Simulation summary

* α-cristobalite SiO2(101) surface with 4.9 single silanol groups per nm², C atom (in a molecule with no bond to the surface; bonded to H and 2 C; one of 5 alike) of intact adsorbed PhSH, θ = 0.61 nm⁻²: HSE06 ΔSCF on r2SCAN+rVV10 geometries (remark: its lab check passed, but had no case like this) C 1s core-level binding energy (CLBE, from the surface's pre-adsorption vacuum level, aligned to one measured peak) 290.22 eV